| compound | case | theory | remark | bulk energy difference ΔE, parent phase minus monoclinic (P21/c) phase [meV per cation] |
|---|---|---|---|---|
| a free-standing (101) film of 3 cation layers cut from tetragonal (P42/nmc) Hf0.5Zr0.5O2 | indexed on a 3.6 × 3.6 × 5.2 Å cell, Hf and Zr in alternate planes, bare | one-shot HSE06 on r2SCAN+rVV10 orbitals and geometries | not checked against measurements | 125.9 |
| isolated slab with 12 metal-atom layers built from bulk P42/nmc HfO2 in the (112) orientation | indexed on a 3.6 × 3.6 × 5.2 Å cell, bare, held to its symmetry | LDA on r2SCAN+rVV10 geometries | not checked against measurements | 114.6 |
| isolated slab with 8 metal-atom layers built from bulk P42/nmc ZrO2 in the (112) orientation | indexed on a 3.6 × 3.6 × 5.2 Å cell, with 3 H2O taken up on each face per 37 Å² cell | r2SCAN on r2SCAN+rVV10 geometries | not checked against measurements | 79.8 |